Simulation summary

free-standing (111) slab of polar orthorhombic (Pca21) ZrO2 with 5 cation layers, polar axis c, with 2 × (O replaced by NH) on each face per 46 Å² cell by r²SCAN+rVV10 (remark: not checked against measurements; sensitive to the arrangement of H) -> difference in vacuum energy level, positively poled face minus negatively poled face -1.41 eV, change in ionization potential relative to the bare film (from the bulk VBM, averaged over both surfaces) -1.26 eV
free-standing (111) slab of polar orthorhombic (Pca21) Hf0.5Zr0.5O2 with 2 cation layers, polar axis c, Hf and Zr in alternate planes, with 4 H2O taken up on each face per 45 Å² cell by HSE06 on r²SCAN+rVV10 geometries (remark: not checked against measurements; some molecules are loosely bound and turn easily; sensitive to the arrangement of H) -> difference in vacuum energy level, positively poled face minus negatively poled face -0.38 eV, change in ionization potential relative to the bare film (from the bulk VBM, averaged over both surfaces) -1.34 eV
free-standing (101) slab of polar orthorhombic (Pca21) HfO2 with 12 cation layers, polar axis c, with 1 × (OH⁻ added on the positive face and H⁺ added on the negative face) per 36 Å² cell by LDA on r²SCAN+rVV10 geometries (remark: not checked against measurements; sensitive to the arrangement of H) -> difference in vacuum energy level, positively poled face minus negatively poled face 0.29 eV